tetragonal NbBaO2N in #99, 300 K by DFT (r2SCAN) => percentage ratio of third-order to harmonic forces under classical thermal sampling 14, percentage share of four-phonon interactions in the scattering of heat-conducting phonons 6, percentage of κ_lat carried by phonon coherences 3
CdIn4As4S in R3m, at 600 K by r2SCAN+rVV10 => percentage ratio of third-order to harmonic forces under classical thermal sampling 28, percentage share of four-phonon interactions in the scattering of heat-conducting phonons 41, percentage of κ_lat carried by phonon coherences 3